First-principles data

NiTiN2 (I41/amd)
functional: r²SCAN
effective hole mass mh* along the direction of largest mass: 4.50 m_e
valence-band DOS effective mass: 1.50 m_e
vertical energy spacing from the valence band edge to the next band below: 0.38 eV
minimum splitting between the top two valence bands near the VBM: 0.10 eV

LiGaS2 (I-42d)
functional: r²SCAN
effective hole mass mh* along the direction of largest mass: 1.10 m_e
valence-band DOS effective mass: 0.97 m_e
vertical energy spacing from the valence band edge to the next band below: 0.17 eV
minimum splitting between the top two valence bands near the VBM: 0.10 eV

Ga2BeS4 (I-4, #82)
functional: r²SCAN
effective hole mass mh* along the direction of largest mass: 1.08 m_e
valence-band DOS effective mass: 2.66 m_e
vertical energy spacing from the valence band edge to the next band below: 0.00 eV
minimum splitting between the top two valence bands near the VBM: 0.00 eV

double perovskite Ba2ScNbO6 (Fm-3m)
functional: r²SCAN
effective hole mass mh* along the direction of largest mass: 2.08 m_e
valence-band DOS effective mass: 6.97 m_e
vertical energy spacing from the valence band edge to the next band below: 0.00 eV
minimum splitting between the top two valence bands near the VBM: 0.00 eV